- Si(O₂)₂ (space group I4₁/amd): r²SCAN atomic volume 14 Å3/atom
- SrHg3 (space group P63/mmc): GGA-PBE computed band-gap energy 0.0 eV
- CsAuHg (space group Pnma): r²SCAN E_form -0.3 eV per atom
- Li₄MnGaAs₃ (space group Pmmn), element: Mn: PBEsol+U+V (U and V by linear response) PBEsol+U+V band gap 0.60 eV
- CuMnTeI (space group I2₁2₁2₁): r²SCAN E_form -0.4 eV per atom
- RbCuCl2F (space group C2/c): r²SCAN magnetic moment per atom 0.0 μ_B/atom
- CaLaH₅ (space group P3m1): r²SCANh computed direct band gap 2.89 eV, theoretical density 3.34 g cm⁻³, E_compound − E_competing phases 133 meV atom⁻¹
- K2PdSe2 (space group Immm): HSE E_form -1.0 eV per atom